DFT results

lithium hydride [Fm-3m, No. 225] by optB86b-vdW => longitudinal speed of sound 10.6 km/s, transverse speed of sound 7.25 km/s, Debye temperature 1168 K; vs experiment: longitudinal speed of sound = 10.15 km/s (polycrystal, 298 K, 7Li isotope, Voigt average of single-crystal constants, ultrasound), transverse speed of sound = 6.75 km/s (polycrystal, 298 K, 7Li isotope, ultrasound), Debye temperature = 1190 K (calorimetric, 7Li isotope, low-temperature value)